Simulation summary

## CoPdSi4 (R-3m)
MACE-MPA-0 (machine-learned potential) results
remark: without LO-TO splitting
highest phonon wavenumber at q = 0 (without LO–TO splitting): 342 cm⁻¹

## AgVZr (P4/nmm, no. 129)
PET-OMat-S (machine-learned potential) results
remark: without LO-TO splitting
highest phonon wavenumber at q = 0 (without LO–TO splitting): 254 cm⁻¹

## Ta4Pt5Zn (P4/mmm)
PBEsol results
remark: without LO-TO splitting
highest phonon wavenumber at q = 0 (without LO–TO splitting): 204 cm⁻¹

## NiSeS (R-3m)
rVV10 results
remark: without LO-TO splitting
highest phonon wavenumber at q = 0 (without LO–TO splitting): 277 cm⁻¹

## AlCuRhSc (F-43m, no. 216)
SevenNet-0 (machine-learned potential) results
remark: without LO-TO splitting
highest phonon wavenumber at q = 0 (without LO–TO splitting): 224 cm⁻¹

## barium hexafluoroplumbate (R-3, no. 148)
PBEsol results
remark: without LO-TO splitting
highest phonon wavenumber at q = 0 (without LO–TO splitting): 495 cm⁻¹

## Sc3SbSe2 (C2/c)
PBEsol results
remark: without LO-TO splitting
highest phonon wavenumber at q = 0 (without LO–TO splitting): 256 cm⁻¹

## NbW4 (C2/m)
PBEsol results
remark: without LO-TO splitting
highest phonon wavenumber at q = 0 (without LO–TO splitting): 250 cm⁻¹

## CuTi4Si4 (C2/m, no. 12)
PBEsol results
remark: without LO-TO splitting
highest phonon wavenumber at q = 0 (without LO–TO splitting): 472 cm⁻¹

## Ti5FeN6 (C2/m)
MACE-MPA-0 (machine-learned potential) results
remark: not the ground state; without LO-TO splitting
highest phonon wavenumber at q = 0 (without LO–TO splitting): 568 cm⁻¹

## RuHf2Si2 (P4/mbm, no. 127)
MACE-MPA-0 (machine-learned potential) results
remark: without LO-TO splitting
highest phonon wavenumber at q = 0 (without LO–TO splitting): 397 cm⁻¹

## AuPdSrAs2 (P4/nmm, no. 129)
PET-MAD-S 1.6 (machine-learned potential) results
remark: without LO-TO splitting
highest phonon wavenumber at q = 0 (without LO–TO splitting): 196 cm⁻¹